Si3Te4 (R-3m) | the Boltzmann equation for a metal (r2SCAN, scaled by Ziman's formula, with PBEsol's spin-orbit correction) | r2SCAN Ziman electron-phonon resistivity at 77 K, SOC-corrected where applicable 14.03 μΩ cm
Zn2Ge3O8 (P4332), (100) surface | r2SCAN | valence band maximum below the vacuum level 6.84 eV
RbPaO3 (#221), (1 0 0) surface | r2SCAN (remark: may be polar) | γ_surf 1.37 J/m²
cubic CsFeO2 | r2SCAN+U | calculated density 4.71 g/cc | E_compound − E_competing phases 23 meV/atom
MnFe2Sn3 (Cmmm) | r2SCAN | formation energy 0.02 eV per atom
LuNbC2 (#166) | PBEsol, harmonic | softest optical mode frequency at q = 0 in GGA-PBEsol (negative if unstable) 151 cm⁻¹ | PBEsol wavenumber of the highest mode at q = 0 with no LO-TO correction 670 cm⁻¹ | minimum phonon wavenumber over wave vectors that double the unit cell (DFT-PBEsol, negative when imaginary) 108 cm⁻¹ | GGA-PBEsol frequency of the leading phonon instability (negative, 0 if absent) 0 cm⁻¹ | ω_max (PBEsol phonons) 670 cm⁻¹ | mean vibrational frequency calculated with the PBEsol functional 361 cm⁻¹
AgZn2InTe4 (#121) | r2SCAN's bands fitted to HSE06's (with spin-orbit coupling) | SOC-included HSE06 gap of the input bands 1.28 eV
pseudowollastonite-type strontium metasilicate | BSE on r2SCAN | O K-edge XLD 2.417 Mb | redshift of the first oxygen K-edge peak from the conduction band onset by the Bethe-Salpeter equation 0.5 eV